DFT results

According to r²SCAN on r²SCAN+rVV10 geometries, an isolated slab with 6 metal-atom layers built from bulk P21/c Hf0.5Zr0.5O2 in the (001) orientation (Hf and Zr in alternate planes, 2×1 cell, bare, doped with 2 Ga for Hf and 1 O vacancy per 53 Å² cell, dopants in the outermost cation layer at the face with the lower vacuum level before doping) (remark: not checked against measurements) has a dopant solution energy per Ga atom, β-Ga2O3 consumed and monoclinic HfO2 released of -0.151 eV per Ga and a vacuum-level step of the doped film minus that of the undoped film (each as the originally higher-level face minus the other) of -0.49 eV.